## amorphous Ga-Zn oxide (Ga:Zn = 5:1), O atom (neighbours Ga at 1.87 Å (which has 4 O), Ga at 1.87 Å (4 O), Zn at 1.97 Å (4 O); 2.53 Å from the defect) at an O vacancy (charge 0; the missing O was bonded to 2 Ga and 1 Zn; nearest metals Ga at 1.4 Å, Ga at 1.6 Å, Zn at 2.3 Å, Ga at 2.8 Å and Ga at 3.2 Å)
HSE06 ΔSCF on r2SCAN geometries results
remark: not checked against measurements; a learned potential made the glass
E_B(O 1s) − ⟨E_B(O 1s, defect-free film)⟩: 0.40 eV